tetragonal Ba2ScO3F (space group I4mm), electrons in the conduction band / HSE06 + spin-orbit coupling / Seebeck coefficient α for a doping density of 1e+18/cm³ at 600 K: -507 μV/K / Seebeck coefficient α for a doping density of 1e+19/cm³ at 600 K: -311 μV/K / Seebeck coefficient α for a doping density of 1e+20/cm³ at 600 K: -133 μV/K
rhombohedral KLaO2 (space group R-3m), p-type conduction / r2SCAN + spin-orbit coupling / Seebeck coefficient α for a doping density of 1e+18/cm³ at 600 K: 822 μV/K / Seebeck coefficient α for a doping density of 1e+19/cm³ at 600 K: 624 μV/K / Seebeck coefficient α for a doping density of 1e+20/cm³ at 600 K: 426 μV/K / Seebeck coefficient α for a doping density of 1e+21/cm³ at 600 K: 235 μV/K
tetragonal CsPb2Cl5, p-type conduction / r2SCAN + spin-orbit coupling / Seebeck coefficient α for a doping density of 1e+18/cm³ at 600 K: 796 μV/K / Seebeck coefficient α for a doping density of 1e+19/cm³ at 600 K: 598 μV/K / Seebeck coefficient α for a doping density of 1e+20/cm³ at 600 K: 399 μV/K / Seebeck coefficient α for a doping density of 1e+21/cm³ at 600 K: 196 μV/K
trigonal Ba3Te2S (space group P-3m1), electrons in the conduction band / r2SCAN + spin-orbit coupling / Seebeck coefficient α for a doping density of 1e+18/cm³ at 600 K: -586 μV/K / Seebeck coefficient α for a doping density of 1e+19/cm³ at 600 K: -388 μV/K / Seebeck coefficient α for a doping density of 1e+20/cm³ at 600 K: -199 μV/K / Seebeck coefficient α for a doping density of 1e+21/cm³ at 600 K: -58 μV/K
orthorhombic RbClO4 (space group Pnma), p-type conduction / r2SCAN + spin-orbit coupling (remark: The holes are so heavy that they may hop rather than move in bands, which the calculation assumes) / Seebeck coefficient α for a doping density of 1e+18/cm³ at 600 K: 906 μV/K / Seebeck coefficient α for a doping density of 1e+19/cm³ at 600 K: 707 μV/K / Seebeck coefficient α for a doping density of 1e+20/cm³ at 600 K: 509 μV/K / Seebeck coefficient α for a doping density of 1e+21/cm³ at 600 K: 311 μV/K
α-AlPO4, electrons in the conduction band / r2SCAN + spin-orbit coupling / Seebeck coefficient α for a doping density of 1e+18/cm³ at 600 K: -496 μV/K / Seebeck coefficient α for a doping density of 1e+19/cm³ at 600 K: -301 μV/K / Seebeck coefficient α for a doping density of 1e+20/cm³ at 600 K: -127 μV/K
WMo2Te6 (space group P3m1), holes / HSE06 + spin-orbit coupling / Seebeck coefficient α for a doping density of 1e+18/cm³ at 600 K: 455 μV/K / Seebeck coefficient α for a doping density of 1e+19/cm³ at 600 K: 258 μV/K / Seebeck coefficient α for a doping density of 1e+20/cm³ at 600 K: 86 μV/K / Seebeck coefficient α for a doping density of 1e+21/cm³ at 600 K: 78 μV/K
triclinic C8H5N4NaO4 (space group P-1), p-type conduction / r2SCAN + spin-orbit coupling (remark: The holes are so heavy that they may hop rather than move in bands, which the calculation assumes) / Seebeck coefficient α for a doping density of 1e+18/cm³ at 600 K: 797 μV/K / Seebeck coefficient α for a doping density of 1e+19/cm³ at 600 K: 598 μV/K / Seebeck coefficient α for a doping density of 1e+20/cm³ at 600 K: 399 μV/K / Seebeck coefficient α for a doping density of 1e+21/cm³ at 600 K: 194 μV/K
monoclinic HfZrO4 (space group P21), p-type conduction / r2SCAN + spin-orbit coupling / Seebeck coefficient α for a doping density of 1e+18/cm³ at 600 K: 766 μV/K / Seebeck coefficient α for a doping density of 1e+19/cm³ at 600 K: 568 μV/K / Seebeck coefficient α for a doping density of 1e+20/cm³ at 600 K: 373 μV/K / Seebeck coefficient α for a doping density of 1e+21/cm³ at 600 K: 197 μV/K
hexagonal Ca2NI (space group P63/mmc), electrons in the conduction band / r2SCAN + spin-orbit coupling / Seebeck coefficient α for a doping density of 1e+18/cm³ at 600 K: -652 μV/K / Seebeck coefficient α for a doping density of 1e+19/cm³ at 600 K: -454 μV/K / Seebeck coefficient α for a doping density of 1e+20/cm³ at 600 K: -260 μV/K / Seebeck coefficient α for a doping density of 1e+21/cm³ at 600 K: -100 μV/K
orthorhombic CaCu2O4 (space group Pmna), electrons in the conduction band / HSE06 + spin-orbit coupling / Seebeck coefficient α for a doping density of 1e+18/cm³ at 600 K: -780 μV/K / Seebeck coefficient α for a doping density of 1e+19/cm³ at 600 K: -581 μV/K / Seebeck coefficient α for a doping density of 1e+20/cm³ at 600 K: -384 μV/K / Seebeck coefficient α for a doping density of 1e+21/cm³ at 600 K: -190 μV/K
tetragonal Na4SnS4 (space group P-421c), electrons in the conduction band / HSE06 + spin-orbit coupling / Seebeck coefficient α for a doping density of 1e+18/cm³ at 600 K: -442 μV/K / Seebeck coefficient α for a doping density of 1e+19/cm³ at 600 K: -250 μV/K / Seebeck coefficient α for a doping density of 1e+20/cm³ at 600 K: -92 μV/K
monoclinic AgSc(SO4)2 (space group C2/m), p-type conduction / r2SCAN + spin-orbit coupling (remark: The holes are so heavy that they may hop rather than move in bands, which the calculation assumes) / Seebeck coefficient α for a doping density of 1e+18/cm³ at 600 K: 787 μV/K / Seebeck coefficient α for a doping density of 1e+19/cm³ at 600 K: 588 μV/K / Seebeck coefficient α for a doping density of 1e+20/cm³ at 600 K: 389 μV/K / Seebeck coefficient α for a doping density of 1e+21/cm³ at 600 K: 186 μV/K
monoclinic GeSeS (space group P21/c), electrons in the conduction band / r2SCAN + spin-orbit coupling / Seebeck coefficient α for a doping density of 1e+18/cm³ at 600 K: -598 μV/K / Seebeck coefficient α for a doping density of 1e+19/cm³ at 600 K: -401 μV/K / Seebeck coefficient α for a doping density of 1e+20/cm³ at 600 K: -212 μV/K / Seebeck coefficient α for a doping density of 1e+21/cm³ at 600 K: -74 μV/K
CaFe2O4-type BaLa2O4, electrons in the conduction band / HSE06 + spin-orbit coupling / Seebeck coefficient α for a doping density of 1e+18/cm³ at 600 K: -562 μV/K / Seebeck coefficient α for a doping density of 1e+19/cm³ at 600 K: -365 μV/K / Seebeck coefficient α for a doping density of 1e+20/cm³ at 600 K: -178 μV/K / Seebeck coefficient α for a doping density of 1e+21/cm³ at 600 K: -43 μV/K
cubic FeZrTe (space group F-43m), electrons in the conduction band / HSE06 + spin-orbit coupling / Seebeck coefficient α for a doping density of 1e+18/cm³ at 600 K: -767 μV/K / Seebeck coefficient α for a doping density of 1e+19/cm³ at 600 K: -569 μV/K / Seebeck coefficient α for a doping density of 1e+20/cm³ at 600 K: -374 μV/K / Seebeck coefficient α for a doping density of 1e+21/cm³ at 600 K: -196 μV/K
monoclinic Ag4CdSi2S7 (space group Cc), p-type conduction / r2SCAN + spin-orbit coupling / Seebeck coefficient α for a doping density of 1e+18/cm³ at 600 K: 638 μV/K / Seebeck coefficient α for a doping density of 1e+19/cm³ at 600 K: 440 μV/K / Seebeck coefficient α for a doping density of 1e+20/cm³ at 600 K: 242 μV/K / Seebeck coefficient α for a doping density of 1e+21/cm³ at 600 K: 56 μV/K
Rb2Sn2O3 (space group R-3m), holes / r2SCAN + spin-orbit coupling / Seebeck coefficient α for a doping density of 1e+18/cm³ at 600 K: 416 μV/K / Seebeck coefficient α for a doping density of 1e+19/cm³ at 600 K: 226 μV/K / Seebeck coefficient α for a doping density of 1e+20/cm³ at 600 K: 83 μV/K
monoclinic LuTa3O9 (space group P21/m), electrons in the conduction band / r2SCAN + spin-orbit coupling / Seebeck coefficient α for a doping density of 1e+18/cm³ at 600 K: -696 μV/K / Seebeck coefficient α for a doping density of 1e+19/cm³ at 600 K: -498 μV/K / Seebeck coefficient α for a doping density of 1e+20/cm³ at 600 K: -303 μV/K / Seebeck coefficient α for a doping density of 1e+21/cm³ at 600 K: -125 μV/K
trigonal AlSiSe3 (space group P-31m), electrons in the conduction band / HSE06 + spin-orbit coupling / Seebeck coefficient α for a doping density of 1e+18/cm³ at 600 K: -382 μV/K / Seebeck coefficient α for a doping density of 1e+19/cm³ at 600 K: -203 μV/K / Seebeck coefficient α for a doping density of 1e+20/cm³ at 600 K: -129 μV/K / Seebeck coefficient α for a doping density of 1e+21/cm³ at 600 K: -96 μV/K
orthorhombic LiTaO3 (space group Pnma), p-type conduction / r2SCAN + spin-orbit coupling / Seebeck coefficient α for a doping density of 1e+18/cm³ at 600 K: 792 μV/K / Seebeck coefficient α for a doping density of 1e+19/cm³ at 600 K: 594 μV/K / Seebeck coefficient α for a doping density of 1e+20/cm³ at 600 K: 396 μV/K / Seebeck coefficient α for a doping density of 1e+21/cm³ at 600 K: 206 μV/K
rhombohedral TlClO3 (space group R3m), electrons in the conduction band / r2SCAN + spin-orbit coupling / Seebeck coefficient α for a doping density of 1e+18/cm³ at 600 K: -734 μV/K / Seebeck coefficient α for a doping density of 1e+19/cm³ at 600 K: -536 μV/K / Seebeck coefficient α for a doping density of 1e+20/cm³ at 600 K: -340 μV/K / Seebeck coefficient α for a doping density of 1e+21/cm³ at 600 K: -159 μV/K
tetragonal Hf2RuPdSb2 (space group I-42d), electrons in the conduction band / HSE06 + spin-orbit coupling / Seebeck coefficient α for a doping density of 1e+18/cm³ at 600 K: -599 μV/K / Seebeck coefficient α for a doping density of 1e+19/cm³ at 600 K: -402 μV/K / Seebeck coefficient α for a doping density of 1e+20/cm³ at 600 K: -213 μV/K / Seebeck coefficient α for a doping density of 1e+21/cm³ at 600 K: -76 μV/K
orthorhombic GeTe (space group Pnma), electrons in the conduction band / HSE06 + spin-orbit coupling / Seebeck coefficient α for a doping density of 1e+18/cm³ at 600 K: -425 μV/K / Seebeck coefficient α for a doping density of 1e+19/cm³ at 600 K: -330 μV/K / Seebeck coefficient α for a doping density of 1e+20/cm³ at 600 K: -144 μV/K / Seebeck coefficient α for a doping density of 1e+21/cm³ at 600 K: -59 μV/K